Calculated properties

cubic Zr6Tl2H in Fm-3m by DFT (r2SCAN) -> lightness (L*) 79, CIELAB a* -1, CIELAB b* (+ yellow, − blue) 5, chroma C* 6
rhombohedral Pd3Pt2Cu6 in R-3m by DFT (r2SCAN) -> lightness (L*) 84, CIELAB a* 1, CIELAB b* (+ yellow, − blue) 5, chroma C* 5
tetragonal SrLa2In9 in P4/mmm by DFT (r2SCAN) -> lightness (L*) 90, CIELAB a* -2, CIELAB b* (+ yellow, − blue) 4, chroma C* 4
tetragonal Ca2Sc2Bi2As in I4/mmm by r2SCAN+rVV10 -> lightness (L*) 69, CIELAB a* 0.00, CIELAB b* (+ yellow, − blue) -6, chroma C* 6
cubic Y4NiGa12 in Im-3m by DFT (r2SCAN) -> lightness (L*) 85, CIELAB a* -1, CIELAB b* (+ yellow, − blue) 0.00, chroma C* 1
tetragonal BaCu6Ge2 in P4/mmm by DFT (r2SCAN) -> lightness (L*) 82, CIELAB a* -2, CIELAB b* (+ yellow, − blue) 5, chroma C* 5
trigonal Sr2YSe3 in P-3m1 by r2SCAN+rVV10 -> lightness (L*) 30, CIELAB a* 4, CIELAB b* (+ yellow, − blue) -19, chroma C* 19
hexagonal LaPdPb in P-62m by DFT (r2SCAN) -> lightness (L*) 77, CIELAB a* -1, CIELAB b* (+ yellow, − blue) 6, chroma C* 7
hexagonal NbVP in P-62m by DFT (r2SCAN) -> lightness (L*) 83, CIELAB a* -1, CIELAB b* (+ yellow, − blue) 3, chroma C* 4
tetragonal Ti2Co2RhIrSi2 in P-4m2 by DFT (r2SCAN) -> lightness (L*) 74, CIELAB a* 1, CIELAB b* (+ yellow, − blue) -6, chroma C* 6
ThPtIn in P-62m by DFT (r2SCAN) -> lightness (L*) 79, CIELAB a* 0.00, CIELAB b* (+ yellow, − blue) 4, chroma C* 4
orthorhombic LaAu2Zn in Cmcm by DFT (r2SCAN) -> lightness (L*) 83, CIELAB a* -2, CIELAB b* (+ yellow, − blue) 10, chroma C* 10
tetragonal MnZn2 in I41/amd by DFT (r2SCAN) -> lightness (L*) 83, CIELAB a* -1, CIELAB b* (+ yellow, − blue) 4, chroma C* 5
TiAlGe in P4/nmm by DFT (r2SCAN) -> lightness (L*) 76, CIELAB a* 2, CIELAB b* (+ yellow, − blue) -2, chroma C* 3
BaPt4Si4 in I4/m by DFT (r2SCAN) -> lightness (L*) 71, CIELAB a* -1, CIELAB b* (+ yellow, − blue) -7, chroma C* 7
rhombohedral Zr2BBr2 in R-3m by r2SCAN+rVV10 -> lightness (L*) 56, CIELAB a* 15, CIELAB b* (+ yellow, − blue) 7, chroma C* 16
LaAu3Al3 in Pmmn by DFT (r2SCAN) -> lightness (L*) 77, CIELAB a* 4, CIELAB b* (+ yellow, − blue) 2, chroma C* 4
tetragonal Cr2BeB2 in P4/mbm by DFT (r2SCAN) -> lightness (L*) 79, CIELAB a* -2, CIELAB b* (+ yellow, − blue) 1, chroma C* 2
tetragonal GdTcRhSi2 in I-4m2 by DFT (r2SCAN) -> lightness (L*) 75, CIELAB a* 2, CIELAB b* (+ yellow, − blue) 5, chroma C* 6
tetragonal La2Ga7Al in P-4m2 by DFT (r2SCAN) -> lightness (L*) 83, CIELAB a* 1, CIELAB b* (+ yellow, − blue) 0.00, chroma C* 1
orthorhombic ScAgGa6 in Cmmm by DFT (r2SCAN) -> lightness (L*) 90, CIELAB a* 0.00, CIELAB b* (+ yellow, − blue) 2, chroma C* 2
hexagonal TiTaGeC in P-6m2 by DFT (r2SCAN) -> lightness (L*) 74, CIELAB a* 2, CIELAB b* (+ yellow, − blue) 2, chroma C* 3
La3Pd4Ge2Si2 in Immm by DFT (r2SCAN) -> lightness (L*) 68, CIELAB a* 6, CIELAB b* (+ yellow, − blue) -1, chroma C* 6
orthorhombic ScCu6Ga6 in Immm by DFT (r2SCAN) -> lightness (L*) 81, CIELAB a* 3, CIELAB b* (+ yellow, − blue) -4, chroma C* 5
tetragonal Sr2Ir4InSn3 in P-4m2 by DFT (r2SCAN) -> lightness (L*) 79, CIELAB a* -2, CIELAB b* (+ yellow, − blue) 5, chroma C* 6
La3Pd in Pnma by DFT (r2SCAN) -> lightness (L*) 85, CIELAB a* 0.00, CIELAB b* (+ yellow, − blue) 9, chroma C* 9
MgPd6Sn in P4/mmm by DFT (r2SCAN) -> lightness (L*) 84, CIELAB a* -2, CIELAB b* (+ yellow, − blue) 5, chroma C* 6
MgRh5Zn6 in Immm by DFT (r2SCAN) -> lightness (L*) 80, CIELAB a* 1, CIELAB b* (+ yellow, − blue) 5, chroma C* 5
La4AgN in Pmmn by DFT (r2SCAN) -> lightness (L*) 78, CIELAB a* -3, CIELAB b* (+ yellow, − blue) 9, chroma C* 10
Sr2Pt6AlB in R-3m by DFT (r2SCAN) -> lightness (L*) 79, CIELAB a* 2, CIELAB b* (+ yellow, − blue) 3, chroma C* 4
Ni7Ir3Si4 in C2/m by DFT (r2SCAN) -> lightness (L*) 80, CIELAB a* 0.00, CIELAB b* (+ yellow, − blue) 5, chroma C* 5
monoclinic Zn2Sn2As3N in C2 by DFT (r2SCAN) -> lightness (L*) 67, CIELAB a* 0.00, CIELAB b* (+ yellow, − blue) 3, chroma C* 3